DFT results

[r²SCAN] tetragonal ScMnAsO in P4/nmm, neutral manganese vacancy defect, 32-atom supercell (remark: doubtful): net spin moment of the cell = 26.97 μB
[r²SCAN] tetragonal TaRu in P4/mmm: density of states within about 0.4 eV of the Fermi level = 0.915 states/eV per atom
[HSE06] monoclinic InGa₂Al₃Sb₆ in Pm: calculated widest gap near the Fermi level = 1.250 eV, calculated gap between filled and empty levels = 1.250 eV
[MACE-MPA-0 (machine-learned potential)] rhombohedral YTi₃O₆ in R3: transverse speed of sound in a polycrystal = 3.159 km/s, elastic Debye temperature = 471.2 K